Computed values

Q: What does r2SCAN+rVV10 give for acetone adsorbed on bare θ-TaN(0001), ending in Ta (coverage 1.12 × 10¹⁴ cm⁻², molecular state) (remark: the surface is metastable, as it has a lower form)?
A: The shortest C_ads–Ta_surf bond distance is 2.23 Å, the shortest O_ads–Ta_surf bond distance is 2.12 Å, the largest Δd(C-O) on adsorption is 0.346 Å and the largest Δd(C-H) on adsorption is 0.012 Å.

Task: estimate the RPBE result for CO on an otherwise clean Ta(110) surface (coverage 0.81 × 10¹⁴ cm⁻², molecular state).
Answer: shortest C_ads–Ta_surf bond distance 2.03 Å

Q: What does rev-vdW-DF2 give for cyclo[CH2CH2CHCHCH] adsorbed on Si-terminated TaSi2(10-12)?
A: The smallest bond length between C of the adsorbate and Ta of the surface is 2.24 Å, the smallest bond length between C of the adsorbate and Si of the surface is 1.91 Å and the maximum C–C bond distance in the adsorbate is 1.57 Å.